DFT results

At the hybrid DFT (HSE06) level, PdAg$_2$Se [Cmcm] shows a density of states within about 0.2 eV of the Fermi energy of 0.101 states/eV per atom. At the MS0 level, Si$_4$CN$_3$ [Cmmm] shows a density of states within about 0.2 eV of the Fermi energy of 0.234 states/eV per atom. According to rev-vdW-DF2, Zr2WSi2 [P4/mbm] (+0.8% biaxial strain in the (001) plane) has a density of states within about 0.2 eV of the Fermi energy of 0.341 states/eV per atom, a strain energy E$_s$ of 2.265 meV per atom and a mean in-plane stress (negative in compression) of 2.673 GPa. According to MS-PBEl, Ni2Se3 [R-3] has a density of states within about 0.2 eV of the Fermi energy of 0.546 states/eV per atom.